SiF2CH3 adsorbed on the Si-terminated (112) surface of tetragonal WSi2 was studied in rev-vdW-DF2, where its shortest Si_ads–Si_surf distance equals 2.35 Å, its adsorbate C–H bond length equals 1.10 Å, its adsorbate C–Si bond length equals 1.86 Å and its adsorbate Si–F bond length equals 1.61 Å.
SiF2CH3/NiSi(010) (Ni/Si-terminated, axis convention b < a < c) was studied in rev-vdW-DF2, where its shortest Si_ads–Si_surf distance equals 2.36 Å, its adsorbate C–H bond length equals 1.10 Å, its adsorbate C–Si bond length equals 1.86 Å and its adsorbate Si–F bond length equals 1.62 Å.
Within rev-vdW-DF2, SiH(ads) on TiSi2(021) (C49 structure, Si termination, a < c < b) is found to have a shortest Si_ads–Si_surf distance of 2.57 Å, a shortest Si–Ti bond length between adsorbate and surface of 2.67 Å and an adsorbate Si–H bond length of 1.50 Å.
Within rev-vdW-DF2, SiHI adsorbed on the Si-terminated (10-11) surface of hexagonal MoSi2 (remark: the surface itself rearranges; some starts fell apart, so it may be short-lived) is found to have a shortest Si_ads–Si_surf distance of 2.37 Å, a shortest Si–Mo bond length between adsorbate and surface of 2.50 Å, a shortest I–Si bond length between adsorbate and surface of 2.85 Å, an adsorbate Si–H bond length of 1.50 Å and an adsorbate Si–I bond length of 2.66 Å.
Within rev-vdW-DF2, SiCH3 adsorbate on PtSi(011) with Si termination, indexed with axes b < a < c is found to have a shortest Si_ads–Si_surf distance of 2.40 Å, a shortest Si–Pt bond length between adsorbate and surface of 2.41 Å, an adsorbate C–H bond length of 1.10 Å and an adsorbate C–Si bond length of 1.88 Å.